Relaxed structures from a DFT study of Hf on Si's site at the 30° Shockley partial in Si (Fd-3m)

They can include metastable forms and reference structures, such as a clean host or a free molecule. Learned potentials proposed many of the starting structures, and made any amorphous part.

The defect in the perfect supercell (HfSi575), relaxed in r2SCAN:
576
Lattice="20.0042 -18.8602 0 20.0042 18.8602 0 0 0 15.3993" pbc="T T T"
Si 20.003 -16.505 -0.001
Si 22.225 -15.718 -0.001
Si 15.554 -13.375 -0.001
Si 22.22 -13.362 0
Si 17.774 -12.582 -0.001
Si 24.442 -12.574 0.001
Si 11.114 -10.225 -0.001
Si 17.774 -10.223 -0.001
Si 24.436 -10.218 0
Si 13.335 -9.435 -0.001
Si 19.994 -9.434 0
Si 26.655 -9.424 0.007
Si 13.334 -7.076 -0.001
Si 19.989 -7.076 -0.001
Si 26.593 -7.071 0.036
Si 8.897 -6.287 -0.001
Si 15.553 -6.287 -0.001
Si 22.208 -6.288 0.001
Si 8.895 -3.928 -0.001
Si 15.555 -3.928 -0.001
Si 22.217 -3.93 0
Si 28.888 -3.923 0.008
Si 4.454 -3.14 0
Si 11.115 -3.138 -0.001
Si 17.776 -3.141 -0.001
Si 24.44 -3.145 0
Si 4.452 -0.782 0
Si 11.115 -0.779 -0.001
Si 17.779 -0.783 -0.001
Si 24.446 -0.788 -0.001
Si 37.791 -0.788 -0.001
Si 0.004 -0.001 -0.001
Si 6.674 0.008 0
Si 13.336 0.01 -0.001
Si 20.002 0.001 -0.001
Si 6.673 2.367 0
Si 13.336 2.369 -0.001
Si 20.005 2.359 -0.001
Si 22.228 3.143 -0.001
Si 8.895 3.16 -0.001
Si 8.895 5.521 -0.001
Si 22.231 5.5 -0.001
Si 17.787 6.291 -0.001
Si 24.454 6.284 -0.001
Si 31.119 6.276 -0.001
Si 17.793 8.647 0.001
Si 24.457 8.642 -0.001
Si 20.017 9.432 0
Si 26.679 9.427 -0.001
Si 13.357 9.479 0.028
Si 20.027 11.789 0.002
Si 26.682 11.785 -0.001
Si 15.685 12.593 0.045
Si 22.246 12.575 0
Si 22.237 14.933 0
Si 17.794 15.719 0.002
Si 28.786 -6.268 0.073
Si 13.501 11.85 0.253
Si 18.89 -15.723 1.924
Si 18.887 -13.365 1.925
Si 25.558 -13.356 1.924
Si 14.444 -12.584 1.923
Si 21.108 -12.577 1.925
Si 14.444 -10.224 1.924
Si 21.105 -10.22 1.925
Si 27.776 -10.211 1.926
Si 10.006 -9.435 1.923
Si 16.664 -9.434 1.924
Si 23.325 -9.431 1.927
Si 29.999 -9.421 1.932
Si 10.007 -7.076 1.923
Si 16.661 -7.075 1.924
Si 23.295 -7.074 1.939
Si 29.993 -7.071 1.933
Si 12.225 -6.287 1.923
Si 18.881 -6.287 1.925
Si 5.565 -3.929 1.925
Si 12.225 -3.927 1.924
Si 18.885 -3.929 1.924
Si 25.548 -3.927 1.928
Si 32.222 -3.921 1.927
Si 34.455 -3.155 1.925
Si 7.785 -3.14 1.924
Si 14.445 -3.139 1.923
Si 21.107 -3.143 1.925
Si 27.773 -3.141 1.928
Si 1.117 -0.784 1.925
Si 7.784 -0.781 1.924
Si 14.446 -0.78 1.923
Si 21.112 -0.786 1.924
Si 27.78 -0.788 1.927
Si 34.451 -0.799 1.922
Si 3.339 0.002 1.925
Si 10.005 0.008 1.924
Si 16.668 0.007 1.922
Si 23.335 -0.001 1.924
Si 30.014 -0.036 1.906
Si 36.674 -0.009 1.924
Si 30.01 2.328 1.916
Si 36.672 2.348 1.924
Si 3.335 2.359 1.924
Si 10.004 2.367 1.924
Si 16.67 2.365 1.921
Si 23.339 2.356 1.924
Si 5.557 3.147 1.925
Si 18.894 3.146 1.924
Si 25.563 3.139 1.923
Si 32.229 3.125 1.919
Si 12.224 3.159 1.921
Si 12.225 5.521 1.92
Si 18.898 5.502 1.924
Si 25.565 5.496 1.923
Si 32.228 5.485 1.922
Si 7.777 6.293 1.925
Si 14.454 6.292 1.928
Si 21.121 6.287 1.924
Si 27.788 6.278 1.922
Si 14.462 8.648 1.938
Si 21.126 8.644 1.925
Si 27.789 8.637 1.923
Si 16.689 9.434 1.929
Si 23.348 9.429 1.925
Si 23.354 11.787 1.925
Si 18.953 12.577 1.948
Si 25.574 12.573 1.925
Si 18.907 14.932 1.928
Si 21.127 15.719 1.926
Si 25.503 -6.283 1.952
Si 32.21 -6.267 2.022
Si 16.748 11.789 1.963
Si 20.004 -16.505 3.849
Si 22.226 -15.717 3.85
Si 15.555 -13.367 3.849
Si 22.223 -13.36 3.849
Si 17.776 -12.578 3.85
Si 24.445 -12.572 3.85
Si 11.114 -10.225 3.848
Si 17.774 -10.22 3.85
Si 24.441 -10.215 3.85
Si 13.335 -9.435 3.848
Si 13.332 -7.076 3.848
Si 8.9 -6.288 3.848
Si 15.55 -6.286 3.848
Si 8.896 -3.929 3.849
Si 15.553 -3.927 3.849
Si 28.89 -3.926 3.85
Si 11.116 -3.14 3.849
Si 17.775 -3.14 3.848
Si 4.451 -0.784 3.85
Si 11.115 -0.781 3.849
Si 17.778 -0.782 3.848
Si 37.789 -0.789 3.849
Si 0.003 -0.002 3.85
Si 6.672 0.004 3.85
Si 13.336 0.009 3.848
Si 20.001 0.002 3.848
Si 26.669 -0.001 3.85
Si 33.341 -0.009 3.848
Si 33.34 2.347 3.848
Si 6.669 2.361 3.85
Si 13.336 2.368 3.847
Si 20.005 2.358 3.848
Si 26.672 2.355 3.849
Si 8.891 3.149 3.85
Si 15.561 3.146 3.849
Si 22.229 3.142 3.848
Si 28.899 3.127 3.842
Si 35.561 3.136 3.849
Si 8.89 5.507 3.85
Si 22.233 5.499 3.848
Si 28.898 5.487 3.846
Si 24.456 6.283 3.848
Si 31.119 6.276 3.847
Si 24.459 8.64 3.849
Si 26.681 9.424 3.849
Si 26.687 11.783 3.847
Si 19.994 -9.432 3.85
Si 26.663 -9.426 3.851
Si 19.981 -7.074 3.855
Si 26.654 -7.07 3.852
Si 22.197 -6.285 3.86
Si 28.88 -6.283 3.854
Si 22.216 -3.928 3.851
Si 35.57 -3.931 3.851
Si 4.455 -3.141 3.85
Si 24.439 -3.141 3.851
Si 31.114 -3.14 3.852
Si 24.445 -0.784 3.85
Si 31.114 -0.787 3.85
Si 15.566 5.502 3.851
Si 11.113 6.294 3.85
Si 17.79 6.286 3.851
Si 11.113 8.65 3.852
Si 17.794 8.642 3.853
Si 13.337 9.434 3.857
Si 20.018 9.429 3.852
Si 13.342 11.788 3.891
Si 20.046 11.785 3.866
Si 15.572 12.574 3.853
Si 22.259 12.575 3.858
Si 22.239 14.932 3.851
Si 17.789 15.714 3.85
Si 18.891 -15.72 5.774
Si 18.889 -13.363 5.774
Si 25.558 -13.357 5.774
Si 14.445 -12.58 5.774
Si 21.111 -12.575 5.774
Si 14.443 -10.222 5.774
Si 21.107 -10.218 5.774
Si 27.778 -10.212 5.774
Si 10.006 -9.436 5.774
Si 16.663 -9.433 5.774
Si 23.329 -9.429 5.774
Si 30.001 -9.424 5.774
Si 10.006 -7.077 5.774
Si 16.654 -7.074 5.774
Si 23.322 -7.072 5.774
Si 29.999 -7.068 5.774
Si 12.225 -6.287 5.774
Si 18.869 -6.285 5.774
Si 25.544 -6.284 5.774
Si 32.224 -6.281 5.774
Si 5.567 -3.929 5.774
Si 12.225 -3.928 5.774
Si 18.883 -3.926 5.774
Si 25.552 -3.927 5.774
Si 32.229 -3.926 5.774
Si 7.787 -3.141 5.774
Si 14.444 -3.138 5.774
Si 21.105 -3.14 5.774
Si 27.777 -3.143 5.774
Si 34.455 -3.147 5.774
Si 1.116 -0.786 5.774
Si 7.784 -0.783 5.774
Si 14.445 -0.779 5.774
Si 21.111 -0.783 5.774
Si 27.78 -0.786 5.774
Si 34.452 -0.791 5.774
Si 3.338 0.001 5.774
Si 10.005 0.005 5.774
Si 16.669 0.003 5.774
Si 23.334 0.002 5.774
Si 30.003 -0.002 5.774
Si 36.676 -0.005 5.774
Si 3.334 2.358 5.774
Si 10.003 2.363 5.774
Si 16.672 2.359 5.774
Si 23.339 2.358 5.774
Si 30.005 2.352 5.774
Si 36.673 2.352 5.774
Si 5.557 3.146 5.774
Si 12.225 3.15 5.774
Si 18.895 3.143 5.774
Si 25.563 3.142 5.774
Si 32.229 3.134 5.774
Si 12.226 5.507 5.774
Si 18.901 5.499 5.774
Si 25.565 5.498 5.774
Si 32.228 5.492 5.774
Si 7.777 6.291 5.774
Si 14.452 6.287 5.774
Si 21.124 6.283 5.774
Si 27.791 6.274 5.774
Si 14.457 8.641 5.774
Si 21.129 8.639 5.774
Si 27.791 8.634 5.774
Si 16.679 9.431 5.774
Si 23.351 9.427 5.774
Si 16.686 11.788 5.774
Si 23.372 11.785 5.774
Si 18.911 12.573 5.774
Si 25.586 12.573 5.774
Si 18.903 14.93 5.774
Si 21.125 15.717 5.774
Si 20.004 -16.505 7.699
Si 22.226 -15.717 7.699
Si 15.555 -13.367 7.699
Si 22.223 -13.36 7.699
Si 17.776 -12.578 7.699
Si 24.445 -12.572 7.699
Si 11.114 -10.225 7.7
Si 17.774 -10.22 7.699
Si 24.441 -10.215 7.699
Si 13.335 -9.435 7.7
Si 19.994 -9.432 7.698
Si 26.663 -9.426 7.697
Si 13.332 -7.076 7.701
Si 19.981 -7.074 7.694
Si 26.654 -7.07 7.696
Si 8.9 -6.288 7.701
Si 15.55 -6.286 7.701
Si 22.197 -6.285 7.689
Si 28.88 -6.283 7.694
Si 8.896 -3.929 7.7
Si 15.553 -3.927 7.7
Si 22.216 -3.928 7.697
Si 28.89 -3.926 7.699
Si 35.57 -3.931 7.698
Si 4.455 -3.141 7.699
Si 11.116 -3.14 7.7
Si 17.775 -3.14 7.7
Si 24.439 -3.141 7.697
Si 31.114 -3.14 7.697
Si 4.451 -0.784 7.699
Si 11.115 -0.781 7.7
Si 17.778 -0.782 7.701
Si 24.445 -0.784 7.698
Si 31.114 -0.787 7.698
Si 37.789 -0.789 7.7
Si 0.003 -0.002 7.699
Si 6.672 0.004 7.699
Si 13.336 0.009 7.701
Si 20.001 0.001 7.7
Si 26.669 -0.001 7.699
Si 33.341 -0.009 7.701
Si 33.34 2.348 7.7
Si 6.669 2.361 7.699
Si 13.336 2.368 7.702
Si 20.005 2.358 7.7
Si 26.672 2.355 7.699
Si 8.891 3.149 7.699
Si 15.561 3.146 7.7
Si 22.229 3.142 7.7
Si 28.899 3.127 7.707
Si 35.561 3.136 7.7
Si 8.89 5.507 7.699
Si 15.566 5.502 7.697
Si 22.233 5.499 7.701
Si 28.899 5.487 7.703
Si 11.113 6.294 7.699
Si 17.789 6.286 7.698
Si 24.456 6.283 7.701
Si 31.119 6.276 7.702
Si 11.113 8.65 7.697
Si 17.794 8.642 7.696
Si 24.459 8.64 7.7
Si 13.337 9.434 7.692
Si 20.018 9.429 7.697
Si 26.682 9.424 7.7
Si 13.342 11.789 7.658
Si 20.046 11.786 7.683
Si 26.687 11.783 7.701
Si 15.572 12.574 7.696
Si 22.259 12.574 7.691
Si 22.239 14.932 7.698
Si 17.789 15.714 7.698
Si 32.21 -6.267 9.527
Si 18.89 -15.723 9.624
Si 18.887 -13.365 9.624
Si 25.558 -13.356 9.624
Si 14.444 -12.584 9.626
Si 21.108 -12.577 9.624
Si 14.444 -10.224 9.625
Si 21.105 -10.22 9.623
Si 27.776 -10.211 9.623
Si 10.006 -9.435 9.625
Si 16.664 -9.434 9.625
Si 23.325 -9.431 9.622
Si 29.999 -9.421 9.617
Si 10.007 -7.076 9.626
Si 16.661 -7.075 9.624
Si 23.295 -7.074 9.61
Si 29.993 -7.071 9.616
Si 12.225 -6.287 9.626
Si 18.881 -6.287 9.624
Si 25.503 -6.283 9.597
Si 5.565 -3.929 9.624
Si 12.225 -3.928 9.625
Si 18.885 -3.929 9.624
Si 25.547 -3.927 9.62
Si 32.222 -3.921 9.622
Si 34.455 -3.155 9.624
Si 7.785 -3.14 9.624
Si 14.445 -3.139 9.625
Si 21.107 -3.143 9.624
Si 27.773 -3.141 9.62
Si 1.117 -0.784 9.624
Si 7.784 -0.781 9.624
Si 14.446 -0.78 9.625
Si 21.112 -0.786 9.624
Si 27.78 -0.788 9.622
Si 34.451 -0.799 9.626
Si 3.339 0.002 9.624
Si 10.005 0.008 9.625
Si 16.668 0.007 9.626
Si 23.335 -0.001 9.625
Si 30.014 -0.036 9.643
Si 36.674 -0.009 9.625
Si 30.01 2.328 9.633
Si 36.672 2.348 9.624
Si 3.335 2.359 9.624
Si 10.004 2.367 9.625
Si 16.67 2.365 9.627
Si 23.339 2.356 9.625
Si 5.557 3.147 9.624
Si 18.894 3.146 9.625
Si 25.563 3.139 9.626
Si 32.229 3.125 9.629
Si 12.224 3.159 9.628
Si 12.225 5.521 9.629
Si 18.898 5.503 9.625
Si 25.565 5.496 9.626
Si 32.228 5.485 9.627
Si 7.777 6.293 9.623
Si 14.454 6.293 9.621
Si 21.121 6.287 9.625
Si 27.788 6.278 9.627
Si 14.462 8.649 9.611
Si 21.126 8.644 9.624
Si 27.789 8.637 9.626
Si 16.689 9.434 9.62
Si 23.348 9.429 9.624
Si 16.748 11.789 9.586
Si 23.354 11.787 9.623
Si 18.953 12.577 9.601
Si 25.574 12.573 9.624
Si 18.907 14.932 9.621
Si 21.127 15.719 9.623
Si 13.501 11.851 11.296
Si 20.003 -16.505 11.549
Si 22.225 -15.718 11.549
Si 22.22 -13.362 11.549
Si 17.774 -12.582 11.549
Si 24.442 -12.574 11.548
Si 11.114 -10.225 11.55
Si 17.774 -10.223 11.549
Si 24.436 -10.218 11.548
Si 13.335 -9.435 11.55
Si 19.994 -9.434 11.549
Si 26.655 -9.424 11.542
Si 13.334 -7.076 11.55
Si 19.989 -7.075 11.549
Si 26.593 -7.07 11.512
Si 8.897 -6.287 11.55
Si 15.553 -6.287 11.55
Si 22.208 -6.288 11.548
Si 28.786 -6.268 11.475
Si 8.895 -3.928 11.55
Si 15.555 -3.928 11.549
Si 22.217 -3.93 11.548
Si 28.887 -3.922 11.54
Si 4.454 -3.14 11.549
Si 11.115 -3.139 11.55
Si 17.776 -3.141 11.549
Si 24.44 -3.145 11.548
Si 4.452 -0.782 11.549
Si 11.115 -0.779 11.55
Si 17.779 -0.783 11.55
Si 24.446 -0.788 11.549
Si 37.791 -0.788 11.549
Si 0.004 -0.001 11.549
Si 6.674 0.008 11.549
Si 20.002 0.001 11.549
Si 6.673 2.367 11.549
Si 20.005 2.359 11.55
Si 22.228 3.143 11.55
Si 8.895 3.16 11.55
Si 22.231 5.5 11.549
Si 17.787 6.291 11.55
Si 24.454 6.284 11.55
Si 17.793 8.647 11.547
Si 24.457 8.642 11.549
Si 20.017 9.432 11.549
Si 26.679 9.427 11.549
Si 13.356 9.479 11.521
Si 20.027 11.789 11.546
Si 26.682 11.785 11.549
Si 15.685 12.593 11.503
Si 22.246 12.575 11.549
Si 22.237 14.933 11.549
Si 17.794 15.719 11.547
Si 15.554 -13.375 11.55
Si 35.577 -3.922 11.552
Si 31.147 -3.24 11.608
Si 31.125 -0.862 11.566
Si 13.336 0.01 11.55
Si 26.671 -0.007 11.551
Si 33.335 -0.036 11.558
Si 26.673 2.35 11.55
Si 33.337 2.328 11.553
Si 13.336 2.369 11.55
Si 28.899 3.126 11.552
Si 35.557 3.125 11.551
Si 15.558 3.157 11.553
Si 8.895 5.521 11.55
Si 15.56 5.518 11.553
Si 28.898 5.486 11.551
Si 11.118 6.323 11.556
Si 31.119 6.276 11.55
Si 11.115 8.696 11.552
Si 18.882 -15.732 13.474
Si 18.883 -13.372 13.474
Si 25.554 -13.356 13.474
Si 14.444 -12.584 13.474
Si 21.106 -12.58 13.474
Si 14.444 -10.225 13.474
Si 21.104 -10.222 13.474
Si 27.762 -10.206 13.474
Si 10.005 -9.435 13.474
Si 16.664 -9.435 13.474
Si 23.326 -9.432 13.474
Si 29.971 -9.375 13.474
Si 10.005 -7.076 13.474
Si 16.662 -7.076 13.474
Si 23.318 -7.074 13.474
Hf 32.226 -7.075 13.474
Si 29.695 -7.002 13.474
Si 12.225 -6.287 13.474
Si 18.881 -6.288 13.474
Si 25.537 -6.287 13.474
Si 32.228 -4.284 13.474
Si 5.564 -3.927 13.474
Si 12.225 -3.928 13.474
Si 18.886 -3.929 13.474
Si 25.55 -3.93 13.474
Si 27.776 -3.155 13.474
Si 34.387 -3.243 13.474
Si 7.785 -3.139 13.474
Si 14.445 -3.139 13.474
Si 21.108 -3.144 13.474
Si 34.434 -0.864 13.474
Si 1.117 -0.785 13.474
Si 7.784 -0.78 13.474
Si 14.447 -0.78 13.474
Si 21.113 -0.786 13.474
Si 27.783 -0.798 13.474
Si 3.339 0.001 13.474
Si 10.005 0.01 13.474
Si 16.669 0.006 13.474
Si 23.336 -0.002 13.474
Si 30.014 -0.034 13.474
Si 36.655 -0.037 13.474
Si 30.01 2.329 13.474
Si 36.663 2.328 13.474
Si 3.335 2.359 13.474
Si 10.005 2.37 13.474
Si 16.67 2.364 13.474
Si 23.339 2.355 13.474
Si 5.557 3.147 13.474
Si 18.894 3.146 13.474
Si 25.562 3.139 13.474
Si 32.228 3.125 13.474
Si 12.226 3.16 13.474
Si 12.226 5.521 13.474
Si 18.898 5.504 13.474
Si 25.564 5.496 13.474
Si 32.228 5.485 13.474
Si 7.772 6.296 13.474
Si 14.443 6.32 13.474
Si 21.121 6.287 13.474
Si 27.788 6.278 13.474
Si 21.125 8.645 13.474
Si 27.789 8.637 13.474
Si 14.45 8.692 13.474
Si 16.687 9.438 13.474
Si 23.348 9.43 13.474
Si 16.7 11.788 13.474
Si 23.354 11.788 13.474
Si 18.919 12.576 13.474
Si 25.573 12.574 13.474
Si 18.903 14.934 13.474
Si 21.125 15.718 13.474
Si 31.147 -3.24 15.339
Si 35.577 -3.922 15.396
Si 31.125 -0.862 15.382
Si 26.671 -0.007 15.397
Si 33.335 -0.036 15.39
Si 26.673 2.35 15.398
Si 33.337 2.328 15.395
Si 28.899 3.127 15.396
Si 35.557 3.125 15.397
Si 15.558 3.157 15.396
Si 15.56 5.518 15.395
Si 28.898 5.486 15.397
Si 11.118 6.323 15.392
Si 11.115 8.696 15.396
